First-principles data

formula, case, theory, remark, result
"Si(100)-(2×1), with one Cl on each dimer atom", "etch step (*O)(*Si)(*SiCl)SiCl + HCl(g) → (*O)(*SiCl)SiCl2 + *SiH (HCl breaking the Si-Si back bond; O inserted in one of its back bonds), 1.18 nm² cell", r2SCAN+rVV10, "its k-points omit Γ, so the gap may be too wide", "vacuum-referenced highest occupied eigenvalue of the slab prior to the step -6.27 eV; position of the slab's lowest empty level prior to reaction, with the vacuum level set to zero -4.56 eV"
"hydroxylated monoclinic ZrO2(-111), with 4.5 bridging OH per nm²", "full inhibitor layer of aniline (bound by aniline + OH* → C6H6N* + H2O), 1.33 nm² cell, 2.3 molecules per nm²", r2SCAN+rVV10, -, absolute energy of the slab's highest occupied level (vs. vacuum) -5.12 eV; E_LUMO of the slab relative to E_vac -2.28 eV
amorphous Si3N4 with 4.3 NH2 and 4.3 NH per 100 Å² of surface, "inhibitor layer of hexanethiol (bound by HexSH → C6H13S* + H*, opening a bond of the surface), in-plane cell area 1.16 nm², areal density of 0.9 molecules/nm²", r2SCAN+rVV10, one patch of a glass that a learned potential made; sensitive to the site; the slab has a lower form; this layer may not form, absolute energy of the slab's highest occupied level (vs. vacuum) -4.50 eV; E_LUMO of the slab relative to E_vac -0.70 eV
α-cristobalite SiO2(101) with 4.9 single silanols per nm², "etch step (*O)3TiF + HF(g) + H2O(g) → (*O)2TiF2···*OH + H2O(g) (HF adding across the Ti-O back bond, with H2O as the proton's relay; Ti in place of the reacting Si atom), 1.63 nm² cell", r2SCAN+rVV10, -, "slab HOMO energy vs. vacuum after reaction, with any gas-phase product removed -8.34 eV; E_LUMO − E_vac of the slab (after the step, any gaseous product desorbed) -3.97 eV; post-reaction outward dipole of the simulation cell minus that of the pre-reaction surface (any gas-phase product excluded) -0.20 e Å"
"Ge(111), with one H on each top Ge atom", "etch step (*Ge)3GeH + HF(g) + HF(g) → (*Ge)3GeF + HF(g) + H2(g) (HF replacing H, with a second HF as the proton's relay), 1.25 nm² cell", r2SCAN+rVV10, "its k-points omit Γ, so the gap may be too wide", "vacuum-referenced highest occupied eigenvalue of the slab prior to the step -4.69 eV; position of the slab's lowest empty level prior to reaction, with the vacuum level set to zero -3.21 eV; slab HOMO energy vs. vacuum after reaction, with any gas-phase product removed -4.99 eV"
NiCl2 (10-14), 1.44 nm^2 surface supercell, HSE06-D3(BJ)//r2SCAN+rVV10, -, E_HOMO of the slab (vs. vacuum level) -7.54 eV; conduction band edge position of the slab vs. vacuum -3.88 eV
amorphous HfO2 with 6.7 OH per nm², "inhibitor layer of trimethoxy(phenyl)silane (bound by SiPh(OMe)3 + H* → SiC8H11O2* + CH4O), 1.19 nm² cell, 0.8 molecules per nm²", r2SCAN+rVV10, one patch of a glass that a learned potential made; sensitive to the site, absolute energy of the slab's highest occupied level (vs. vacuum) -5.45 eV; E_LUMO of the slab relative to E_vac -1.55 eV
native copper oxide modeled as Cu2O(100) with 5.6 bridging OH nm⁻², "full inhibitor layer of trimethoxy(propyl)silane (bound by Si(nPr)(OMe)3 + H* → SiC5H13O2* + CH4O), in-plane cell area 1.43 nm², areal density of 2.1 molecules/nm²", r2SCAN+rVV10, this layer may not form, absolute energy of the slab's highest occupied level (vs. vacuum) -3.60 eV; E_LUMO of the slab relative to E_vac -2.45 eV